Computed values

[r²SCAN molecular dynamics] initially clean asymmetric-dimer Si(100)-p(2×2) with H added to a coverage of 1.7 × 10¹⁴ atoms/cm², recoil ejection of SiH from the surface, kick along the outward normal to the group SiH as a whole, which has 3 Si-Si bonds to the surface and whose Si lies 1.38 Å below the highest atom, 1.18 nm² cell at 0 K, one trajectory after a recoil of 9.505 eV: ΔPE at 6.91 fs = 1.04 eV, ΔPE at 14.36 fs = 3.08 eV, ΔPE at 23.42 fs = 5.14 eV, ΔPE at 32.84 fs = 6.04 eV, ΔPE at 44.25 fs = 6.39 eV, ΔPE at 58.58 fs = 6.34 eV
[r²SCAN molecular dynamics] clean m-HfO2(-111), one impact of a neutral 25 eV C atom, incident along the normal, on a line that passes 0.80 Å from O 1.2 Å below the top and 1.59 Å from Hf 1.2 Å below the top, slab at 0 K, depths below the host's highest atom, negative above it (remark: the total energy wasn't well conserved; one trajectory, not a mean): ΔPE at 0.4 fs = -0.13 eV, ΔPE at 3.6 fs = -0.31 eV, ΔPE at 6.7 fs = -0.55 eV, ΔPE at 9.8 fs = -0.69 eV, ΔPE at 12.9 fs = -0.53 eV, ΔPE at 16 fs = 5.27 eV